First-principles data

[DD-RSH-CAM] HfZrO4 (space group P21), Mn on Zr's site, an ordered alloy (remark: this method missed its lab check on levels): emission bandwidth at 300 K for electron capture by a center of charge -1 = 0.86 eV
[DD-RSH-CAM] monoclinic Al₇BN₈ (space group Cm, no. 8), interstitial Mo atom (Moᵢ), alloy with ordered site occupancies (remark: a lower state may be missing; this method missed its lab check on levels): emission bandwidth at 300 K for electron capture by a center of charge +1 = 0.71 eV